## Fe6PtNi (P4/mmm), neutral Ni-on-Pt antisite, 32-atom cell
PBEsol results
remark: doubtful: the result may have an error that comes from the set-up or the analysis
mean outward shift of the defect site's first shell of neighbours: -0.043 Å

## epsilon-FeSi-type nickel monosilicide, neutral nickel vacancy, 32-atom cell
PBEsol results
mean outward shift of the defect site's first shell of neighbours: -0.077 Å
largest shift of a host atom: 0.140 Å

## In3GaN4 (P3m1), neutral In vacancy (site 1 of 3), 32-atom cell
PBEsol results
mean outward shift of the defect site's first shell of neighbours: 0.181 Å
largest shift of a host atom: 0.283 Å

## Ti2CN (R-3m), neutral carbon vacancy, 32-atom cell
LDA results
mean outward shift of the defect site's first shell of neighbours: 0.069 Å
largest shift of a host atom: 0.080 Å

## Ge3Si3N8 (C2), neutral N vacancy (site 4 of 4), 28-atom cell
PBE results
mean outward shift of the defect site's first shell of neighbours: -0.044 Å
largest shift of a host atom: 0.134 Å

## Mg2ZnO3 (P-3m1), neutral zinc vacancy, 48-atom cell
LDA results
mean outward shift of the defect site's first shell of neighbours: 0.090 Å
largest shift of a host atom: 0.116 Å

## scheelite-type silver(I) perrhenate, neutral silver vacancy, 48-atom cell
r2SCAN results
mean outward shift of the defect site's first shell of neighbours: 0.067 Å
largest shift of a host atom: 0.130 Å

## antifluorite dimagnesium germanide, neutral germanium vacancy, 24-atom cell
PBEsol results
mean outward shift of the defect site's first shell of neighbours: -0.048 Å
largest shift of a host atom: 0.048 Å

## AlInO3 (R3c), neutral aluminum vacancy, 40-atom cell
PBE results
mean outward shift of the defect site's first shell of neighbours: 0.196 Å
largest shift of a host atom: 0.296 Å

## yttrium oxide chloride (P4/nmm), neutral oxygen vacancy, 24-atom cell
LDA results
mean outward shift of the defect site's first shell of neighbours: 0.032 Å
largest shift of a host atom: 0.042 Å

## Sc4In3N7 (C2/m), neutral Sc-on-In antisite (site 2 of 2), 28-atom cell
r2SCAN results
mean outward shift of the defect site's first shell of neighbours: -0.047 Å
largest shift of a host atom: 0.068 Å

## ordered Cd0.5Zn0.5GeO3 (R3), neutral germanium vacancy (site 2 of 2), 40-atom cell
PBEsol results
mean outward shift of the defect site's first shell of neighbours: 0.305 Å
largest shift of a host atom: 0.458 Å